Simulation summary

Crystal, Case, Functional, Remark, "log10 of the reactive sticking coefficient at 300 °C, neglecting site blocking by the layer"
reaction Ru(PhEt)(chd)* → Ru(cyclo[C(CHCH3)CHCHCHCHCH])(chd)* + H* on Ru(0001) precovered with 5.0 O per nm², "1.59 nm² cell, PhEt: ethylbenzene, chd: 1,3-cyclohexadiene", harmonic transition-state theory on r2SCAN+rVV10//rev-vdW-DF2, "the same calculation in rev-vdW-DF2 missed its lab check on clean surfaces' barriers; any barrier to entering the layer is left out; may be too fast, as any rise to the separated fragments isn't counted", 0.0
the reaction CO2* → CO* + O* on Mo(110) precovered with 5.3 C per nm², 1.12 nm² cell, harmonic transition-state theory on RPBE//rev-vdW-DF2, the layer has a lower arrangement that the search missed; the surface itself rearranges; any barrier to entering the layer is left out, 0.0